Compound; Space group; Theory; Ag local moment [μB]; Mn local moment [μB]; I local moment [μB]
MnAgI4; I-4; r²SCAN+U+rVV10; -0.09; 4.42; -0.11